First-principles data

Formula & Symmetry & Case & Functional & Result \\
\hline
Mg2Cd3Se5 & I-4m2 & (001) surface & r2SCAN+rVV10 & surface energy 0.61 J/m² \\
BaCaSiO3(CN2) & Cc & - & PBE0 & volume 16.0 Å³ per atom \\